Calculated properties

## ScNi2 (Fd-3m), Ta substituting for Sc, 1 in 8
DFT (PBE) results
DOS within ~0.4 eV of E<sub>F</sub>: 0.863 states/eV per atom

## aluminum, (0001) film, ~12 Å thick, outermost Al replaced by Ge
DFT (PBE) results
work function Φ: 4.2 eV

## Ge<sub>3</sub>Si<sub>3</sub>N<sub>8</sub> (P-6), neutral Si<sub>Ge</sub>, 28-atom cell, chemical potentials of the pure elements
DFT (PBEsol) results
E<sub>form</sub>: -2.4 eV

## Co<sub>2</sub>CuAuIn<sub>3</sub>Al<sub>3</sub> (Pm)
revPBE results
DOS within ~0.4 eV of E<sub>F</sub>: 0.414 states/eV per atom
alloy formation enthalpy from the Pm parent compounds Co<sub>2</sub>Au<sub>2</sub>In<sub>3</sub>Al<sub>3</sub> and Co<sub>2</sub>Cu<sub>2</sub>In<sub>3</sub>Al<sub>3</sub>: 20.97 meV/atom

## CoNiSi (F-43m), (110) surface, 7.6 Å film
DFT (PBE) results
DOS within ~0.2 eV of E<sub>F</sub>: 1.051 states/eV per atom
spin polarization near E<sub>F</sub>: -34.49 %
largest atomic spin magnetic moment: 0.875 Bohr magnetons

## Mo3ReS8 (Pmm2)
PBE+D3(BJ) results
a-axis lattice constant: 3.133 angstrom
b lattice parameter: 12.05 angstrom
lattice constant c: 5.451 angstrom

## As2Sb2SeTe5 (Cm), neutral As vacancy (next to 6 Te), 30-atom cell, from the pure elements
PET-MAD-S 1.6 (machine-learned potential) results
E<sub>form</sub>: 0.8 eV

## face-centered cubic silver (111) surface, slab thickness = 4.8 Å
DFT (PBE) results
work function Φ: 4.6 eV
experiment: work function = 4.6 eV (single crystal, (111) face, UPS secondary electron cutoff)

## TiSn<sub>2</sub>S<sub>3</sub>Se<sub>3</sub> (P3m1), neutral S<sub>Sn</sub> (site 1 of 2), 36-atom cell, chemical potentials of the pure elements
PET-MAD-S 1.6+D3(BJ) (machine-learned potential) results
E<sub>form</sub>: 2.7 eV

## La<sub>4</sub>Sb<sub>3</sub> (lanthanum antimonide) (I-43d)
DFT (PBEsol) results
DOS within ~0.4 eV of E<sub>F</sub>: 0.909 states/eV per atom

## lead(II) oxide (Pmn2<sub>1</sub>)
HSE06@PBE results
calculated energy gap: 2.6 eV
experiment: PbO (phase not stated): band gap = 2.8 eV

## B1 hafnium carbide (001) surface, slab thickness = 20.9 Å
DFT (PBE) results
avg. NN distance r<sub>NN</sub>: 2.288 angstrom
z<sub>max</sub> − z<sub>min</sub> of the slab's atomic positions: 18.60 angstrom
shortest interatomic distance: 2.218 angstrom